Simulation summary

## diamond-cubic germanium (space group #227), vacancy–fluorine complex (V_{Ge}–Fᵢ), at the measured lattice, charge 0, spin 1/2, about Cs symmetry, nucleus: Ge with 4 Ge at 2.45 Å, 4.0 Å from the atom with the most spin
DD-PBE0 on HSE06 geometries results
remark: sensitive to the k-mesh; rough, as it's sensitive to the k-mesh; the isotropic part lacks core polarization
isotropic ⁷³Ge hyperfine coupling a: -18.6 MHz
axial ⁷³Ge hyperfine coupling b (A∥ = a + 2b): -2.24 MHz